Calculated properties

According to r2SCAN, an O atom (bonded to 3 In and 1 Ga; 3.64 Å from the defect) at interstitial H (charge +1; as a hydroxyl; nearest metals Ga at 2.3 Å, In at 2.8 Å, In at 2.9 Å, In at 3.2 Å and In at 3.3 Å) in low-density a-InGaZnO₄ (ρ = 5.53 g/cm³) (remark: such values missed their lab check; a learned potential made the glass) has a ¹⁷O QCC (C_Q) of -2.25 MHz and an EFG asymmetry parameter η of 0.24.
At the LAK on r²SCAN geometries level, an O atom (bonded to 1 In, 1 Ga and 2 Zn; 2.86 Å from the defect) at interstitial H (charge +1; as a hydroxyl; nearest metals Zn at 2.5 Å, In at 2.5 Å, Ga at 2.6 Å, Zn at 2.7 Å and Zn at 3.0 Å) in amorphous In-Ga-Zn oxide (In:Ga:Zn = 5:1:6) (remark: such values missed their lab check; a learned potential made the glass; includes a lasting rearrangement of the glass) shows a ¹⁷O QCC (C_Q) of -2.01 MHz.
According to LAK on r²SCAN geometries, an O atom (bonded to 2 In and 1 Ga at 1.90 to 2.07 Å) in a-In–Ga–Zn–O with cation ratio In:Ga:Zn = 4:1:1 (defect-free, quenched sample 3) (remark: such values missed their lab check; a learned potential made the glass) has a ¹⁷O QCC (C_Q) of 4.49 MHz.
At the r2SCAN level, an O atom (bonded to 1 In, 1 Ga and 1 Zn; 2.38 Å from the defect) at an O vacancy holding two H (charge 0; as two H on metals; the missing O was bonded to 2 In, 1 Ga and 1 Zn; nearest metals In at 2.1 Å, In at 2.1 Å, Ga at 2.3 Å, Zn at 2.8 Å and Ga at 3.3 Å) in amorphous In-Ga-Zn oxide (In:Ga:Zn = 3:1:2) (remark: such values missed their lab check; a learned potential made the glass; includes a lasting rearrangement of the glass) shows a ¹⁷O QCC (C_Q) of 5.55 MHz and an EFG asymmetry parameter η of 0.20.
According to r²SCAN with semicore states, an O atom (bonded to 3 In and 1 Ga at 1.82 to 2.57 Å) in amorphous indium-gallium oxide (2:1 In:Ga) (defect-free, quenched sample 1) (remark: such values missed their lab check; a learned potential made the glass) has a ¹⁷O QCC (C_Q) of 4.42 MHz.
At the r2SCAN level, an O atom (bonded to 4 In at 2.14 to 2.30 Å) in amorphous In2O3 (defect-free, quenched sample 3) (remark: such values missed their lab check; a learned potential made the glass) shows a ¹⁷O QCC (C_Q) of -2.36 MHz and an EFG asymmetry parameter η of 0.23.
At the LAK on r²SCAN geometries level, an O atom (bonded to 3 In and 1 Ga; 3.96 Å from the defect) at interstitial H (charge -1; as a hydroxyl; nearest metals Zn at 2.5 Å, In at 2.6 Å, In at 2.6 Å, Zn at 2.9 Å and Ga at 3.0 Å) in amorphous In-Ga-Zn oxide (In:Ga:Zn = 2:2:1) (remark: such values missed their lab check; a learned potential made the glass; metals trap two of the electrons, and in HSE06 such forms are almost never as stable as charge +1; includes a lasting rearrangement of the glass) shows a ¹⁷O QCC (C_Q) of 2.35 MHz.
At the r2SCAN level, an O atom (bonded to 2 In, 1 Ga and 1 Zn; 3.58 Å from the defect) at an O vacancy holding one H (charge -1; as H on metal; the missing O was bonded to 1 In and 2 Ga; nearest metals Ga at 1.4 Å, In at 1.9 Å, Ga at 2.1 Å, In at 3.4 Å and Ga at 3.5 Å) in amorphous In-Ga-Zn oxide (In:Ga:Zn = 1:4:1) (remark: such values missed their lab check; a learned potential made the glass; metals trap two of the electrons, and in HSE06 such forms are almost never as stable as charge +1) shows a ¹⁷O QCC (C_Q) of -3.66 MHz and an EFG asymmetry parameter η of 0.37.
According to LAK on r²SCAN geometries, an O atom (bonded to 3 In at 2.02 to 2.08 Å) in amorphous indium-gallium oxide (3:1 In:Ga) (defect-free, quenched sample 1) (remark: such values missed their lab check; a learned potential made the glass) has a ¹⁷O QCC (C_Q) of 4.89 MHz.
According to r2SCAN, an O atom (bonded to 3 In and 1 Zn; 3.24 Å from the defect) at an O vacancy holding one H (charge -1; as H on metal; the missing O was bonded to 4 In; nearest metals In at 2.2 Å, In at 2.4 Å, In at 2.5 Å, In at 2.6 Å and In at 2.6 Å) in a-In–Ga–Zn–O with cation ratio In:Ga:Zn = 10:1:1 (remark: such values missed their lab check; a learned potential made the glass; it may ionize in a larger cell; metals trap two of the electrons, and in HSE06 such forms are almost never as stable as charge +1; the sign means little, as η is near 1) has a ¹⁷O QCC (C_Q) of 2.14 MHz and an EFG asymmetry parameter η of 0.97.
According to LAK on r²SCAN geometries, an O atom (bonded to 2 Ga and 2 Zn; 2.54 Å from the defect) at an O vacancy holding two H (charge 0; as two H on metals; the missing O was bonded to 1 In and 2 Ga; nearest metals Ga at 1.8 Å, In at 2.1 Å, Ga at 2.5 Å, Zn at 3.3 Å and Ga at 3.4 Å) in a-In–Ga–Zn–O with cation ratio In:Ga:Zn = 2:3:1 (remark: such values missed their lab check; a learned potential made the glass) has a ¹⁷O QCC (C_Q) of -1.97 MHz.
At the r2SCAN level, an O atom (bonded to 1 In and 3 Zn; 3.44 Å from the defect) at an O vacancy holding two H (charge 0; as two H on metals; the missing O was bonded to 1 In and 3 Zn; nearest metals Zn at 2.1 Å, Zn at 2.1 Å, Zn at 2.3 Å, In at 2.3 Å and Zn at 3.2 Å) in amorphous indium-zinc oxide (1:3 In:Zn) (remark: such values missed their lab check; a learned potential made the glass) shows a ¹⁷O QCC (C_Q) of 3.54 MHz and an EFG asymmetry parameter η of 0.57.